First-principles data

formula & case & method & remark & result \\
\hline
one K atom on free-standing monolayer 1H-MoS2 with two neighbouring empty S columns & where it lands, in a periodic sheet of 77 atoms & r2SCAN+rVV10 & - & highest filled level relative to the vacuum (on the atom's side) -4.87 eV; lowest empty level relative to the vacuum (on the atom's side) -4.27 eV \\
hydroxylated monoclinic ZrO2(001), with 7.5 bridging OH per nm² & - & HSE06//r2SCAN+rVV10 & a thin slab's edges, which may be those of its other face & valence band maximum relative to the vacuum level -7.85 eV; conduction band minimum relative to the vacuum level -2.32 eV \\
I-substituted C54-TiSi$_2$(111) (Si-terminated, one Si → I, site depth 3.1 Å) & cell edges a₀ < b₀ < c₀ & r2SCAN+rVV10 on rescaled rev-vdW-DF2 geometries & the same calculation in rev-vdW-DF2 missed its lab check on pure metals; the clean surface is partly reconstructed & substitution energy (I taken from gaseous HI minus ½ H2, Si returned to solid Si) 2.80 eV; segregation energy (from the like site 4.4 Å deep, negative if this site is favored) 0.00 eV \\
atomic S adsorbed on α-quartz SiO2(0001) with 9.7 geminal silanols per nm² & coverage 0.70 per nm² & r2SCAN+rVV10 & at best metastable, as a reacted form is lower in r2SCAN+rVV10 & shortest bond from adsorbate S to surface O 1.81 Å; shortest hydrogen bond (O-H···S, from the surface's H to the acceptor) 1.95 Å \\
gas-phase reaction GeMe3(NHMe) → GeHMe3 + HN=CH2 & - & transition-state theory on r2SCAN-D4//PBE0-D3(BJ) & not checked against measurements & log10 of the high-pressure rate constant in s⁻¹ (200 °C) -20.8; log10 of the high-pressure rate constant in s⁻¹ (300 °C) -14.9; log10 of the high-pressure rate constant in s⁻¹ (400 °C) -10.8 \\
gas-phase BH$_2$I fragmenting into BHI and atomic hydrogen & - & ωB97M-V//ωB97X-D3(BJ) & not checked against measurements & bond dissociation energy at 0 K 4.47 eV \\
amorphous HfO2 with 6.7 OH per nm² & reaction WCl5 → WCl4* + Cl*, 1.19 nm² cell, gas at 10 Pa & transition-state theory on optB88-vdW//r2SCAN+rVV10 & r2SCAN+rVV10 missed its lab check on sticking probabilities; a higher saddle may lie on the way; includes a rearrangement of the surface; one patch of a glass that a learned potential made; other bonds change too; the product can fall back, so it assumes a further step that takes 1 s & log10 of the net rate per site in s⁻¹, ignoring competing reactions (150 °C) 4.1; log10 of the net rate per site in s⁻¹, ignoring competing reactions (250 °C) 3.9; log10 of the net rate per site in s⁻¹, ignoring competing reactions (350 °C) 3.6; log10 of the net rate per site in s⁻¹, ignoring competing reactions (450 °C) 3.1 \\
bare (0001) face of ruthenium & reaction phenol → OPh* + H* (by O-H scission), surface cell area 1.01 nm², p = 10 Pa & transition-state theory on r2SCAN+rVV10 & this method missed its lab check on sticking probabilities & log10 of the net rate per site in s⁻¹, ignoring competing reactions (150 °C) 4.4; log10 of the net rate per site in s⁻¹, ignoring competing reactions (250 °C) 4.4; log10 of the net rate per site in s⁻¹, ignoring competing reactions (350 °C) 4.3; log10 of the net rate per site in s⁻¹, ignoring competing reactions (450 °C) 4.3 \\